- amorphous SiO2 surface with an F coverage of 4.1 nm⁻², ligand transfer F* + Al(CH3)3 → CH3* + AlF(CH3)2, which hands CH3 to a top Si atom (originally bonded to 3 O and 1 F), 1.45 nm² cell: RPBE//r2SCAN+rVV10 (remark: r2SCAN+rVV10 missed its lab check on barriers; one patch of a glass that a learned potential made) activation energy Ea, referenced to the adsorbed state 0.89 eV, ΔETS (relative to the separated reactants) 1.13 eV, reverse activation barrier relative to the adsorbed products 1.75 eV, largest cumulative energy rise from any state to a later one on the reaction and desorption pathway 1.13 eV
- Si(100) 2×1 with both atoms of every dimer bearing one H, etch step H2O2(g) → H2O (near the surface, with no covalent bond to it) + O (on the site's own Si and its neighbour Si), with the surface's Si-Si (the named bond) parted (the first reaction of H2O2 near the Si-Si dimer bond of (*Ge)(*Si)(*SiH)SiH; Ge in place of one of the site's Si neighbours), 1.18 nm² cell: HSE06-D3(BJ)//r2SCAN+rVV10 with a ωB97M-V cluster correction (remark: r2SCAN+rVV10 missed its lab check on barriers; another bond may react more easily) activation energy Ea, referenced to the adsorbed state 1.36 eV, ΔETS (relative to the separated reactants) 1.14 eV, Eb,rev 6.65 eV, overall activation barrier (maximum energy increase from any state to a subsequent one) 1.36 eV